DFT results

| Compound | Symmetry | Case | Method | Remark | Result |
|---|---|---|---|---|---|
| TaN | P-62m | He migration by the interstitial mechanism | DFT-r2SCAN | not checked against measurements | classical migration barrier in the [001] direction (no zero-point correction) 0.15 eV; [001] migration barrier ΔE_mig including zero-point vibrational energy (ZPVE) 0.19 eV |
| RuO2 | P42/mnm | C migration by the interstitial mechanism | r²SCAN+rVV10 on rescaled r²SCAN geometries | not checked against measurements; run without spin, though r2SCAN would give the crystal moments; one hop wasn't confirmed by a DFT saddle, so a barrier may be higher | classical migration barrier in the [001] direction (no zero-point correction) 1.04 eV; energy barrier for [001] diffusion with zero-point vibrational energy from r2SCAN 1.00 eV |
| pentatitanium trisilicide (Ti5Si3) | No. 193 | bromine diffusing interstitially | PBEsol on rescaled r²SCAN geometries | not checked against measurements | classical migration barrier in the [001] direction (no zero-point correction) 2.75 eV; energy barrier for [001] diffusion with zero-point vibrational energy from r2SCAN 2.74 eV |
| titanium disilicide (TiSi2) | No. 63 | boron diffusing interstitially, on the way B takes a site of Si and pushes that atom out | r²SCAN+rVV10 on rescaled r²SCAN geometries | not checked against measurements; one hop wasn't confirmed by a DFT saddle, so a barrier may be higher; reaching this path from the most stable site may cost more | classical migration barrier in the [001] direction (no zero-point correction) 1.36 eV; energy barrier for [001] diffusion with zero-point vibrational energy from r2SCAN 1.32 eV |
| palladium silicide (Pd2Si) | No. 189 | carbon diffusing interstitially | PBEsol on rescaled r²SCAN geometries | not checked against measurements; one hop wasn't confirmed by a DFT saddle, so a barrier may be higher | classical migration barrier in the [001] direction (no zero-point correction) 1.32 eV; energy barrier for [001] diffusion with zero-point vibrational energy from r2SCAN 1.31 eV |